Calculated properties

- the gas-phase oxidative addition Cu(hfac) + NH3 → CuH(hfac)(NH2), hfac: hexafluoroacetylacetonate: PW6B95-D3(BJ) on a saddle from the learned potential OrbMol-v2 (remark: not checked against measurements; DFT didn't confirm this saddle) transition-state electronic energy relative to the separated reactants, triplet path 311.0 kJ/mol
- gas-phase reaction HfCp2Cl2 + Si(NH2)4 → Hf(NHSi(NH2)3)Cp2Cl + HCl, second reactant: a molecular model of an amino group; surface modeled: silicon nitride: PBE0-D3(BJ) on a saddle from the learned potential OrbMol-v2 (remark: not checked against measurements; DFT didn't confirm this saddle) singlet transition-state energy without ZPE relative to the free reactants 34.0 kJ/mol